{"formula": "glassy InGaZnO4", "case": "O atom (bonded to 2 In, 1 Ga and 1 Zn at 1.85 to 2.55 Å), no defects, quench #3", "xc": "r²SCAN", "remark": "such values missed their lab check; a learned potential made the glass", "¹⁷O NMR quadrupolar coupling parameter C_Q [MHz]": 2.85, "EFG asymmetry parameter η": 0.81}